{"compound": "strontium molybdenum oxide SrMo2O4", "space_group": "Pmmn", "method": "DFT (r2SCAN)", "remark": "the magnetic order is undecided", "total magnetic moment per atom [μB per atom]": 0.00}
{"compound": "gold tungsten telluride Au2WTe4", "space_group": "I-42m", "method": "r2SCAN+rVV10", "enthalpy of formation [eV atom⁻¹]": 0.02}
{"compound": "YMn4Al8", "space_group": "I4/mmm", "system": "(001) surface", "method": "DFT (r2SCAN)", "specific surface energy [J/m2]": 1.71}
{"compound": "cadmium beryllium telluride Cd2BeTe3", "space_group": "Pna21", "method": "r2SCAN+rVV10", "ρ_calc [g/cm^3]": 5.71, "decomposition energy (negative if stable) [meV/atom]": 20, "cohesive energy [eV atom⁻¹]": 2.82}
{"compound": "CoCrO4H2", "space_group": "R-3m", "method": "r2SCAN+U", "enthalpy of formation [eV atom⁻¹]": -1.54}
{"compound": "potassium barium mercury antimonide KBaHgSb", "space_group": "P4/nmm", "method": "DFT (r2SCAN)", "enthalpy of formation [eV atom⁻¹]": -0.80}
{"compound": "D03 Ta3W", "space_group": "Fm-3m", "method": "DFT (r2SCAN)", "theoretical VBM–CBM gap [eV]": 0.00}
{"compound": "K2TlBi2F10", "space_group": "P21/c", "system": "(100) surface", "method": "DFT (r2SCAN)", "ionization potential [eV]": 6.65}
{"compound": "Na2GeIrO6", "space_group": "P21/c", "method": "hybrid DFT (HSE06)", "theoretical direct band gap [eV]": 1.70}
{"compound": "Sr2CoSe4", "space_group": "P21/c", "method": "DFT (r2SCAN)", "enthalpy of formation [eV atom⁻¹]": -1.45}
{"compound": "CoWO3(BO3)", "space_group": "P-1", "method": "r2SCAN+U", "ρ_calc [g/cm^3]": 5.88, "decomposition energy (negative if stable) [meV/atom]": 126}
{"compound": "Sr2HfS4", "space_group": "I-42d", "system": "(103) surface", "method": "r2SCAN+rVV10", "remark": "perhaps lowered by a distortion", "specific surface energy [J/m2]": 0.50}